Calculated properties

InSe [C2/m, monoclinic], [100] axis strained uniaxially by -1%; rVV10 (remark: doubtful: it relaxed to a cell whose proportions differ from the given one's by over 8%); E_strained − E_unstrained: 0.526 meV atom⁻¹; uniaxial tensile stress (negative in compression): -0.606 GPa
GaIn2S [Cmcm, orthorhombic], -3% (010) biaxial strain, out-of-plane dimension fixed; HSE (remark: doubtful); E_strained − E_unstrained: 15.70 meV atom⁻¹